1. SnGe2Se6 (space group C2/m), with the lattice vectors of SnPt2Se6: optB88-vdW D(E) averaged from about 0.2 eV below to about 0.2 eV above E_F 0.454 states/eV per atom
2. AlMg (space group Pm-3m): r2SCAN+SOC D(E) averaged from about 0.2 eV below to about 0.2 eV above E_F 0.338 states/eV per atom
3. Cu4AuRh (space group F-43m): GGA-PBEsol D(E) averaged from about 0.2 eV below to about 0.2 eV above E_F 0.419 states/eV per atom, Hill shear modulus 65.36 GPa, Hill-averaged Young's modulus 175.6 GPa, stiffness matrix element C11 252.7 GPa, stiffness matrix element C12 153.3 GPa, stiffness matrix element C44 78.48 GPa
4. Nb3TaCN (space group Cm): HSE D(E) averaged from about 0.2 eV below to about 0.2 eV above E_F 0.459 states/eV per atom
5. MoRhPt2Al4 (space group P4mm): r²SCAN D(E) averaged from about 0.2 eV below to about 0.2 eV above E_F 0.572 states/eV per atom
6. V2S3 (space group R-3c), under an applied pressure of 4 GPa: optB88-vdW D(E) averaged from about 0.2 eV below to about 0.2 eV above E_F 0.588 states/eV per atom
7. fluorite-type LaH2, (110) biaxial strain, ε_∥ = +3%, ε_⊥ = 0: LDA D(E) averaged from about 0.2 eV below to about 0.2 eV above E_F 0.333 states/eV per atom, mean Fermi velocity ⟨v_F⟩ 4.897 10⁵ m/s, energy difference ΔE with respect to the unstrained lattice 11.65 meV per atom, average in-plane stress (tensile positive) 4.517 GPa
8. Hg4S3Se (space group I4/mmm), on the lattice of Cd4S3Se: LAK D(E) averaged from about 0.2 eV below to about 0.2 eV above E_F 0.430 states/eV per atom
9. VHf3CN2 (space group I4mm): optB88-vdW D(E) averaged from about 0.2 eV below to about 0.2 eV above E_F 0.496 states/eV per atom
10. ordered Ta0.5Nb0.5W (space group Fm-3m): LAK D(E) averaged from about 0.2 eV below to about 0.2 eV above E_F 0.806 states/eV per atom, mean Fermi velocity ⟨v_F⟩ 6.156 10⁵ m/s
11. SnGe6C (space group P3m1), +0.75% [0001] uniaxial strain: LDA D(E) averaged from about 0.2 eV below to about 0.2 eV above E_F 0.231 states/eV per atom, energy difference ΔE with respect to the unstrained lattice 0.635 meV per atom, longitudinal stress in uniaxial tension (+) or compression (−) 1.208 GPa
12. MgMnNi2C (space group P4/mmm): MVS (remark: not the ground state) D(E) averaged from about 0.2 eV below to about 0.2 eV above E_F 0.798 states/eV per atom, degree of spin polarisation around E_F 20.89 %, largest atomic spin magnetic moment 2.794 Bohr magnetons
13. CdRh5 (space group P4/mmm), -1.2% [110] uniaxial strain: TASK D(E) averaged from about 0.2 eV below to about 0.2 eV above E_F 1.218 states/eV per atom
14. Ta4W (space group R-3m): HSE D(E) averaged from about 0.2 eV below to about 0.2 eV above E_F 0.856 states/eV per atom
15. Ru2YSb2 (space group I4/mmm): GGA-PBEsol D(E) averaged from about 0.2 eV below to about 0.2 eV above E_F 0.469 states/eV per atom, Hill shear modulus 42.21 GPa, Hill-averaged Young's modulus 114.4 GPa, stiffness matrix element C11 176.6 GPa, stiffness matrix element C12 119.8 GPa, stiffness matrix element C13 95.06 GPa
16. Ti5Mg (space group P-6m2): r²SCAN D(E) averaged from about 0.2 eV below to about 0.2 eV above E_F 0.871 states/eV per atom, direction-averaged Drude plasma frequency 3.125 eV, in-plane Drude plasma frequency 3.664 eV, c-axis Drude plasma frequency 1.563 eV, orientation-averaged ρλ product 16.87 10⁻¹⁶ Ω m², bulk resistivity × MFP, basal plane 12.32 10⁻¹⁶ Ω m²